| Crystal | Space group | Method | E_form [eV atom⁻¹] | expt. |
|---|---|---|---|---|
| CsNaHfF6 | No. 216 | r2SCAN+rVV10 | -3.68 | - |
| thortveitite-type Sc2Si2O7 | - | r²SCAN | -3.44 | - |
| CaZnSi2O6 clinopyroxene | - | r2SCAN+rVV10 | -2.93 | - |
| Pb2OF2 | No. 132 | r2SCAN+rVV10 | -2.04 | - |
| CsCdP | No. 129 | r2SCAN+rVV10 | -0.49 | - |
| YMoB4 | No. 65 | r²SCAN | -0.67 | - |
| ZrBrCl | R3m | r2SCAN+rVV10 | -1.77 | - |
| ZrMo3 | Pm-3n | r²SCAN | 0.26 | - |
| Ti2Cu2Ga | No. 127 | r²SCAN | -0.21 | - |
| CaGe4Sb3Te2 | R-3m | r²SCAN | -0.14 | - |
| CsTiF5 | P4/m | r²SCAN | -3.58 | - |
| SrMgH4 | No. 36 | optB86b-vdW | -0.47 | - |
| half-Heusler TiPdSb | - | GGA-PBE | -0.48 | - |
| Ti3O5 | No. 12 | r2SCAN+rVV10 | -3.22 | Ti3O5 (monoclinic, C2/m): formation enthalpy -2456 kJ/mol (298 K) |
| V2Re2OsSi | No. 65 | r²SCAN | -0.43 | - |
| BeB2C2 | No. 57 | r²SCAN | -0.12 | - |